## tetragonal SnO₂ (P42/mnm) with 4.17% of the Sn atoms replaced by P (1.1×10²¹ cm⁻³), periodically repeated neutral dopants, lattice constants fixed at the undoped r2SCAN values, no SOC
TASK on r²SCAN geometries results
remark: not checked against measurements
penetration of the Fermi level into the conduction band of the impurity-free host with as many electrons in a uniform positive background: 1.215 eV

## InGaZnO4 (R3m) with Sn on 4% of the Ga sites (4.9×10²⁰ cm⁻³), crystal with Ga and Zn in separate layers, periodic array of neutral dopants, at the undoped r2SCAN lattice, no spin-orbit coupling
LAK on r²SCAN geometries results
remark: not checked against measurements
Fermi energy measured from the bottom of the conduction band: 0.749 eV

## InGaZnO4 (R3m) with Nb on 25% of the In sites (3.1×10²¹ cm⁻³), crystal with Ga and Zn in separate layers, periodic array of neutral dopants, at the undoped r2SCAN lattice, site symmetry 3m, no spin-orbit coupling
r²SCAN results
remark: not checked against measurements; another form is close in energy, and other methods may prefer it; the band is ill-defined, so it's taken as rigid; dopant states pin the Fermi level, so the carrier count is an estimate
Fermi energy measured from the bottom of the conduction band: 1.300 eV

## Si:As (Fd-3m, [As] = 7.7×10²⁰ cm⁻³, 1.56% of Si sites), periodically repeated neutral dopants, lattice constants fixed at the undoped r2SCAN values, no SOC
TASK on r²SCAN geometries results
remark: not checked against measurements
Fermi energy measured from the bottom of the conduction band: 0.231 eV

## β-Ga2O3 (C2/m) with Cl on 1.11% of the O sites (6.3×10²⁰ cm⁻³), periodic array of neutral dopants, site beside 3 Ga (1 of them tetrahedral), at the undoped r2SCAN lattice, no spin-orbit coupling
LAK on r²SCAN geometries results
remark: not checked against measurements
penetration of the Fermi level into the conduction band of the impurity-free host with as many electrons in a uniform positive background: 0.820 eV

## GaAs (F-43m) with 6.25% of the Ga atoms replaced by Sn (1.4×10²¹ cm⁻³), periodically repeated neutral dopants, lattice constants fixed at the undoped r2SCAN values, no SOC
HSE06 on r²SCAN geometries results
remark: not checked against measurements
rigid-band EF − E_CBM of the pure host at equal electron concentration: 0.851 eV
DOS(EF) of the pristine host under equivalent rigid-band electron doping: 7.5e+21 per eV per cm³

## InGaZnO4 (R3m) with Sn on 25% of the In sites (3.1×10²¹ cm⁻³), crystal with Ga and Zn in separate layers, periodic array of neutral dopants, at the undoped r2SCAN lattice, no spin-orbit coupling
r²SCAN results
remark: not checked against measurements; the Fermi level is uncertain
Fermi energy measured from the bottom of the conduction band: 1.986 eV

## F-doped ZnO (P63mc, 6.25% of O sites substituted, 2.6×10²¹ cm⁻³), periodically repeated neutral dopants, lattice constants fixed at the undoped r2SCAN values, no SOC
HSE06 on r²SCAN geometries results
remark: not checked against measurements
rigid-band EF − E_CBM of the pure host at equal electron concentration: 1.760 eV
DOS(EF) of the pristine host under equivalent rigid-band electron doping: 3.1e+21 per eV per cm³

## In2O3 (Ia-3) with Ge on 3.12% of the In sites (9.5×10²⁰ cm⁻³), periodic array of neutral dopants, site beside 6 O, at the undoped r2SCAN lattice, site symmetry -3, no spin-orbit coupling
TASK on r²SCAN geometries results
remark: not checked against measurements; another form is close in energy, and other methods may prefer it
penetration of the Fermi level into the conduction band of the impurity-free host with as many electrons in a uniform positive background: 1.119 eV

## SnO2 (P42/mnm) with W on 3.12% of the Sn sites (8.6×10²⁰ cm⁻³), periodic array of neutral dopants, at the undoped r2SCAN lattice, no spin-orbit coupling
r²SCAN results
remark: not checked against measurements
penetration of the Fermi level into the conduction band of the impurity-free host with as many electrons in a uniform positive background: 1.117 eV

## 2H-phase MoSe₂ (P63/mmc) with 3.12% Re-for-Mo substitution (dopant concentration 5.0×10²⁰ cm⁻³), ordered uncharged dopants in a bulk layered crystal, r2SCAN+rVV10-optimized lattice of the undoped material, spin-orbit effects ignored
r²SCAN on r²SCAN+rVV10 geometries results
remark: not checked against measurements; the sampled k-points may miss some valleys
penetration of the Fermi level into the conduction band of the impurity-free host with as many electrons in a uniform positive background: 0.110 eV

## In2O3 (Ia-3) with Ti on 6.25% of the In sites (1.9×10²¹ cm⁻³), periodic array of neutral dopants, site beside 6 O, at the undoped r2SCAN lattice, site symmetry 2, no spin-orbit coupling
HSE06 on r²SCAN geometries results
remark: not checked against measurements; another form is close in energy, and other methods may prefer it
Fermi energy measured from the bottom of the conduction band: 1.569 eV

## zinc-blende SiC (3C, F-43m) with 6.25% Bi substitution on the C sublattice (3.0×10²¹ dopants/cm³), periodically repeated neutral dopants, lattice constants fixed at the undoped r2SCAN values, no SOC
TASK on r²SCAN geometries results
remark: not checked against measurements
rigid-band EF − E_CBM of the pure host at equal electron concentration: 1.031 eV
DOS(EF) of the pristine host under equivalent rigid-band electron doping: 5.2e+21 per eV per cm³

## GaN (P63mc) with Te on 2.08% of the N sites (9.2×10²⁰ cm⁻³), periodic array of neutral dopants, at the undoped r2SCAN lattice, no spin-orbit coupling
r²SCAN results
remark: not checked against measurements
penetration of the Fermi level into the conduction band of the impurity-free host with as many electrons in a uniform positive background: 1.177 eV

## tetragonal SnO₂ (P42/mnm) with 6.25% of the Sn atoms replaced by W (1.7×10²¹ cm⁻³), periodically repeated neutral dopants, lattice constants fixed at the undoped r2SCAN values, no SOC
r²SCAN results
remark: not checked against measurements; dopant states pin the Fermi level, so the carrier count is an estimate
Fermi energy measured from the bottom of the conduction band: 1.039 eV

## Si:Te (Fd-3m, [Te] = 3.9×10²⁰ cm⁻³, 0.781% of Si sites), periodically repeated neutral dopants, lattice constants fixed at the undoped r2SCAN values, no SOC
LAK on r²SCAN geometries results
remark: not checked against measurements
rigid-band EF − E_CBM of the pure host at equal electron concentration: 0.233 eV
DOS(EF) of the pristine host under equivalent rigid-band electron doping: 6.1e+21 per eV per cm³